DFT results

crystal; symmetry; case; theory; result
monoclinic Rb2CuVO4; P21/c; -; DFT-r2SCAN; "mass per unit volume 3.89 g/cm³; formation energy ΔE_cp relative to the most competing phases 50 meV/atom; crystal binding energy relative to isolated atoms 4.72 eV/atom"
monoclinic NaCuVF7; C2/c; -; r²SCAN+U; "mass per unit volume 3.17 g/cm³; formation energy ΔE_cp relative to the most competing phases 4 meV/atom"
orthorhombic TaIr; Cmcm; -; DFT-r2SCAN; "mass per unit volume 18.88 g/cm³; crystal binding energy relative to isolated atoms 8.19 eV/atom; N(E_F) 0.519 per eV per atom"
cubic Fe3MoO6; Ia-3; -; r²SCAN+U; "mass per unit volume 5.48 g/cm³; formation energy ΔE_cp relative to the most competing phases 28 meV/atom"
monoclinic NbAsO4; P21/c; spin-restricted; r²SCAN+rVV10; "mass per unit volume 4.57 g/cm³; crystal binding energy relative to isolated atoms 5.77 eV/atom"
YPtCrO5; Pmn21; -; r²SCAN+U; "mass per unit volume 7.84 g/cm³; formation energy ΔE_cp relative to the most competing phases 61 meV/atom"
cubic ScFe2P; Fm-3m; -; DFT-r2SCAN; "mass per unit volume 6.73 g/cm³; formation energy ΔE_cp relative to the most competing phases 635 meV/atom; crystal binding energy relative to isolated atoms 4.40 eV/atom"
tetragonal Sr3Y2Si3; P4/mbm; -; DFT-r2SCAN; "mass per unit volume 3.81 g/cm³; formation energy ΔE_cp relative to the most competing phases 86 meV/atom; crystal binding energy relative to isolated atoms 3.99 eV/atom; N(E_F) 0.28 per eV per atom"